{"formula": "HfTiCN", "sg": "R-3m", "xc": "MACE-MPA-0 (machine-learned potential)", "bulk modulus B_0 [GPa]": 262}
{"formula": "zinc silicon nitride", "sg": "R3m", "xc": "MACE-MPA-0 (machine-learned potential)", "bulk modulus B_0 [GPa]": 163}